DFT results

* trigonal S3 Se3 Sn2 Ti1 (space group P3m1, no. 156), Bi at the Sn position (next to 3 S and 3 Se), 12.5% Bi: LDA mean density of states in a window of roughly ±0.4 eV centred on E<sub>F</sub> 0.226 states/eV per atom
* orthorhombic Al1 Co8 Nb1 Ti2 (space group Pmm2, no. 25): PBEsol mean density of states in a window of roughly ±0.4 eV centred on E<sub>F</sub> 1.368 states/eV per atom, spin polarization near the Fermi level -0.70 %, highest spin moment of any atom 0.019 Bohr magnetons
* Ni3Fe (space group P4/mmm), under +2.4% of biaxial strain in the (001) plane: r²SCAN mean density of states in a window of roughly ±0.4 eV centred on E<sub>F</sub> 0.615 states/eV per atom, spin polarization near the Fermi level -55.02 %, highest spin moment of any atom 3.158 Bohr magnetons; vs measured: unstrained Ni3Fe (phase not stated): ordered moment 2.97 μB (for Fe, ordered alloy, order about 0.9 assumed, neutron diffraction)
* In6N5P (space group P3m1), neutral N vacancy (site 4 of 5), 36-atom cell: PBEsol mean density of states in a window of roughly ±0.4 eV centred on E<sub>F</sub> 0.132 states/eV per atom
* hexagonal Se2 Te2 Ti1 W1 (space group P-6m2, no. 187), P at the Se position, 25% P: PBE mean density of states in a window of roughly ±0.4 eV centred on E<sub>F</sub> 0.662 states/eV per atom
* hexagonal ReB2 (space group P63/mmc), C substituting for B, 1 in 16: LDA (remark: doubtful) mean density of states in a window of roughly ±0.4 eV centred on E<sub>F</sub> 0.203 states/eV per atom
* triclinic Al19 Ca6 Cu3 Sn2 (space group P1, no. 1), close pair: PBEsol mean density of states in a window of roughly ±0.4 eV centred on E<sub>F</sub> 0.294 states/eV per atom, pair association energy (negative favors association) 0.430 eV
* trigonal Mo1 Nb1 Se2 Te2 (space group P3m1, no. 156), Fe at the Mo position, 1 in 4: PBE mean density of states in a window of roughly ±0.4 eV centred on E<sub>F</sub> 0.624 states/eV per atom, M<sub>tot</sub> per cell 0.000 Bohr magnetons, highest spin moment of any atom 0.000 Bohr magnetons